diamond cubic Si (space group Fd-3m), substitutional Re, charge +1, spin 1, about Td symmetry, nucleus: Re with 4 Si at 2.41 Å, part of the defect and with the most spin by DD-PBE0 on HSE06 geometries (remark: transition-metal guests' couplings missed their lab check; the orbital term is left out, and may be large) => isotropic ¹⁸⁷Re hyperfine coupling a -62.2 MHz, axial ¹⁸⁷Re hyperfine coupling b (A∥ = a + 2b) 0.00 MHz